Compound	Symmetry	Theory	Remark	Result
Zr2Pd2InBi	I-42d, tetragonal	r2SCAN + SOC	The undoped crystal's own electrons and holes change the coefficient by 10 μV/K or more up to 10¹⁹ per cm³ at 600 K and up to 10²⁰ at 900 K, and the second set's often at heavier doping and lower temperature too. Those values, of which some even have their sign reversed, hang on the gap, and on giving electrons and holes the same relaxation time. HSE06 gives these bands a gap of 0.56 eV	relaxation-time-normalized electrical conductivity of the undoped crystal at room temperature 0.00038 ×10¹⁸ per Ω m s; relaxation-time-normalized electrical conductivity of the undoped crystal at 600 K 0.11 ×10¹⁸ per Ω m s; relaxation-time-normalized electrical conductivity of the undoped crystal at 900 K 0.96 ×10¹⁸ per Ω m s
Sr2Bi2O7	Imma, orthorhombic	r2SCAN + SOC	The undoped crystal's own electrons and holes change the coefficient by 10 μV/K or more up to 10¹⁸ per cm³ at 600 K and up to 10¹⁹ at 900 K, and the second set's often at heavier doping and lower temperature too. Those values, of which some even have their sign reversed, hang on the gap, and on giving electrons and holes the same relaxation time. r2SCAN usually makes a gap too narrow. HSE06 gives these bands a gap of 1.71 eV	relaxation-time-normalized electrical conductivity of the undoped crystal at 600 K 0.0034 ×10¹⁸ per Ω m s; relaxation-time-normalized electrical conductivity of the undoped crystal at 900 K 0.086 ×10¹⁸ per Ω m s
CaAg2GeSe4	I222, orthorhombic	HSE06 + SOC	-	ratio of a-axis electrical conductivity to relaxation time at room temperature without doping 6.6e-06 ×10¹⁸ per Ω m s; ratio of a-axis electrical conductivity to relaxation time at 600 K without doping 0.0084 ×10¹⁸ per Ω m s; ratio of a-axis electrical conductivity to relaxation time at 900 K without doping 0.12 ×10¹⁸ per Ω m s; conductivity-to-relaxation-time ratio (undoped, b direction, 300 K) 2.2e-06 ×10¹⁸ per Ω m s; conductivity-to-relaxation-time ratio (undoped, b direction, 600 K) 0.0031 ×10¹⁸ per Ω m s; conductivity-to-relaxation-time ratio (undoped, b direction, 900 K) 0.046 ×10¹⁸ per Ω m s
Ca5Ge3	I4/mcm, tetragonal	r2SCAN + SOC	The undoped crystal's own electrons and holes change the coefficient by 10 μV/K or more up to 10²¹ per cm³ at 300 K, up to 10²¹ at 600 K and up to 10²¹ at 900 K, and the second set's often at heavier doping and lower temperature too. Those values, of which some even have their sign reversed, hang on the overlap, and on giving electrons and holes the same relaxation time. r2SCAN can close a real gap. HSE06 gives these bands no gap	ratio of a-axis electrical conductivity to relaxation time at room temperature without doping 12 ×10¹⁸ per Ω m s; ratio of a-axis electrical conductivity to relaxation time at 600 K without doping 19 ×10¹⁸ per Ω m s; ratio of a-axis electrical conductivity to relaxation time at 900 K without doping 27 ×10¹⁸ per Ω m s; σcc/τ at zero doping and T = 300 K 12 ×10¹⁸ per Ω m s; σcc/τ at zero doping and T = 600 K 12 ×10¹⁸ per Ω m s; σcc/τ at zero doping and T = 900 K 14 ×10¹⁸ per Ω m s
ThOS	P4/nmm, tetragonal	r2SCAN + SOC	-	relaxation-time-normalized electrical conductivity of the undoped crystal at 900 K 0.00087 ×10¹⁸ per Ω m s
CaGe3S4	Cmcm	r2SCAN + SOC	The undoped crystal's own electrons and holes change the coefficient by 10 μV/K or more up to 10¹⁸ per cm³ at 900 K, and the second set's often at heavier doping and lower temperature too. Those values hang on the gap, and on giving electrons and holes the same relaxation time. r2SCAN usually makes a gap too narrow. HSE06 gives these bands a gap of 1.10 eV	relaxation-time-normalized electrical conductivity of the undoped crystal at 600 K 0.0021 ×10¹⁸ per Ω m s; relaxation-time-normalized electrical conductivity of the undoped crystal at 900 K 0.050 ×10¹⁸ per Ω m s
Ge2TeSe	Pm, monoclinic	HSE06 + SOC	-	σ3/τ (undoped, 300 K) 0.075 ×10¹⁸ per Ω m s; σ3/τ (undoped, 600 K) 0.65 ×10¹⁸ per Ω m s; σ3/τ (undoped, 900 K) 1.9 ×10¹⁸ per Ω m s
Ho3AlC	Pm-3m, cubic	r2SCAN + SOC	The undoped crystal's own electrons and holes change the coefficient by 10 μV/K or more up to 10²⁰ per cm³ at 300 K, up to 10²¹ at 600 K and up to 10²¹ at 900 K, and the second set's often at heavier doping and lower temperature too. Those values, of which some even have their sign reversed, hang on the overlap, and on giving electrons and holes the same relaxation time. r2SCAN can close a real gap. In the DFT code and without spin-orbit coupling, HSE06 gives these bands no gap	relaxation-time-normalized electrical conductivity of the undoped crystal at room temperature 13 ×10¹⁸ per Ω m s; relaxation-time-normalized electrical conductivity of the undoped crystal at 600 K 18 ×10¹⁸ per Ω m s; relaxation-time-normalized electrical conductivity of the undoped crystal at 900 K 24 ×10¹⁸ per Ω m s
InGaAsP	R3m, rhombohedral	HSE06 + SOC	-	ratio of a-axis electrical conductivity to relaxation time at room temperature without doping 6.2e-06 ×10¹⁸ per Ω m s; ratio of a-axis electrical conductivity to relaxation time at 600 K without doping 0.0070 ×10¹⁸ per Ω m s; ratio of a-axis electrical conductivity to relaxation time at 900 K without doping 0.098 ×10¹⁸ per Ω m s; σcc/τ at zero doping and T = 300 K 3.1e-06 ×10¹⁸ per Ω m s; σcc/τ at zero doping and T = 600 K 0.0035 ×10¹⁸ per Ω m s; σcc/τ at zero doping and T = 900 K 0.046 ×10¹⁸ per Ω m s
MgCd2ZnTe4	I-4, tetragonal	r2SCAN + SOC	-	relaxation-time-normalized electrical conductivity of the undoped crystal at 900 K 0.00034 ×10¹⁸ per Ω m s
anti-K2NiF4-type Ba4Bi2O	-	r2SCAN + SOC	The undoped crystal's own electrons and holes change the coefficient by 10 μV/K or more up to 10¹⁸ per cm³ at 600 K and up to 10¹⁹ at 900 K, and the second set's often at heavier doping and lower temperature too. Those values hang on the gap, and on giving electrons and holes the same relaxation time. r2SCAN usually makes a gap too narrow. HSE06 gives these bands a gap of 0.48 eV	ratio of a-axis electrical conductivity to relaxation time at room temperature without doping 0.0015 ×10¹⁸ per Ω m s; ratio of a-axis electrical conductivity to relaxation time at 600 K without doping 0.12 ×10¹⁸ per Ω m s; ratio of a-axis electrical conductivity to relaxation time at 900 K without doping 0.67 ×10¹⁸ per Ω m s; σcc/τ at zero doping and T = 300 K 0.00014 ×10¹⁸ per Ω m s; σcc/τ at zero doping and T = 600 K 0.013 ×10¹⁸ per Ω m s; σcc/τ at zero doping and T = 900 K 0.082 ×10¹⁸ per Ω m s
BaPtSi	P213	HSE06 + SOC	-	relaxation-time-normalized electrical conductivity of the undoped crystal at room temperature 120 ×10¹⁸ per Ω m s; relaxation-time-normalized electrical conductivity of the undoped crystal at 600 K 120 ×10¹⁸ per Ω m s; relaxation-time-normalized electrical conductivity of the undoped crystal at 900 K 120 ×10¹⁸ per Ω m s
AgHg2InTe4	I-42m, tetragonal	r2SCAN + SOC	The undoped crystal's own electrons and holes change the coefficient by 10 μV/K or more up to 10¹⁹ per cm³ at 300 K, up to 10¹⁹ at 600 K and up to 10²⁰ at 900 K, and the second set's often at heavier doping and lower temperature too. Those values, of which some even have their sign reversed, hang on the gap, and on giving electrons and holes the same relaxation time. r2SCAN usually makes a gap too narrow. HSE06 gives these bands a gap of 0.25 eV	ratio of a-axis electrical conductivity to relaxation time at room temperature without doping 0.42 ×10¹⁸ per Ω m s; ratio of a-axis electrical conductivity to relaxation time at 600 K without doping 1.2 ×10¹⁸ per Ω m s; ratio of a-axis electrical conductivity to relaxation time at 900 K without doping 2.2 ×10¹⁸ per Ω m s; σcc/τ at zero doping and T = 300 K 0.46 ×10¹⁸ per Ω m s; σcc/τ at zero doping and T = 600 K 1.2 ×10¹⁸ per Ω m s; σcc/τ at zero doping and T = 900 K 2.2 ×10¹⁸ per Ω m s
Fe3Al2Si4	Cmcm	r2SCAN + SOC	The undoped crystal's own electrons and holes change the coefficient by 10 μV/K or more up to 10²¹ per cm³ at 300 K, up to 10²¹ at 600 K and up to 10²¹ at 900 K, and the second set's often at heavier doping and lower temperature too. Those values hang on the overlap, and on giving electrons and holes the same relaxation time	relaxation-time-normalized electrical conductivity of the undoped crystal at room temperature 210 ×10¹⁸ per Ω m s; relaxation-time-normalized electrical conductivity of the undoped crystal at 600 K 210 ×10¹⁸ per Ω m s; relaxation-time-normalized electrical conductivity of the undoped crystal at 900 K 210 ×10¹⁸ per Ω m s
Mo3Te2Se2S2	P3m1	HSE06 + SOC	-	relaxation-time-normalized electrical conductivity of the undoped crystal at room temperature 18 ×10¹⁸ per Ω m s; relaxation-time-normalized electrical conductivity of the undoped crystal at 600 K 19 ×10¹⁸ per Ω m s; relaxation-time-normalized electrical conductivity of the undoped crystal at 900 K 20 ×10¹⁸ per Ω m s
Zr2TiPd4As4	Pm, monoclinic	HSE06 + SOC	-	σ/τ in the direction of maximum conductivity at zero doping and T = 300 K 40 ×10¹⁸ per Ω m s; σ/τ in the direction of maximum conductivity at zero doping and T = 600 K 40 ×10¹⁸ per Ω m s; σ/τ in the direction of maximum conductivity at zero doping and T = 900 K 41 ×10¹⁸ per Ω m s; intrinsic conductivity per relaxation time σ/τ at room temperature along the second most conductive axis 31 ×10¹⁸ per Ω m s; intrinsic conductivity per relaxation time σ/τ at 600 K along the second most conductive axis 33 ×10¹⁸ per Ω m s; intrinsic conductivity per relaxation time σ/τ at 900 K along the second most conductive axis 36 ×10¹⁸ per Ω m s